Simulation summary

According to r2SCAN, cubic potassium tantalate has a lattice constant a of 3.996 Å, a theoretical density of 6.976 g/cm^3, a mean nearest-neighbour distance of 2.163 Å, a d_min(O–first shell) of 1.998 Å and a first-shell O bond distance (max.) of 1.998 Å. When it is measured, a = 3.989 Å (perovskite, cubic, 298 K) and the density is 7.022 g/cm³ (cubic perovskite, calculated from crystal structure).
According to HSE06, tetragonal ordered Mg₀.₅Hg₀.₅SnP₂ (space group I4̄) (-1.6% [001] uniaxial strain) has a lattice constant a of 5.937 Å, a unit-cell edge length c of 11.35 Å, a theoretical density of 4.867 g/cm^3, a mean nearest-neighbour distance of 2.523 Å, a d_min(Hg–first shell) of 2.572 Å and a first-shell Hg bond distance (max.) of 2.572 Å.
At the r2SCAN level, V5Ru (space group Cmmm) (+1.5% biaxial strain in the (100) plane) shows a lattice constant a of 4.150 Å, a length of lattice vector b of 9.079 Å, a unit-cell edge length c of 4.229 Å, a theoretical density of 7.415 g/cm^3, a mean nearest-neighbour distance of 2.557 Å and a d_min(V–first shell) of 2.552 Å.
According to HSE06+D3, tetragonal beryllium sulfide (space group P4/nmm) has a lattice constant a of 3.452 Å, a unit-cell edge length c of 5.371 Å, a theoretical density of 2.131 g/cm^3, a mean nearest-neighbour distance of 2.107 Å and a mean nearest-neighbour (NN) distance of sulfur for a coordination number of 4 of 2.107 Å. In experiments on BeS (ZnS type, F-43m), the density is 2.36 g/cm³.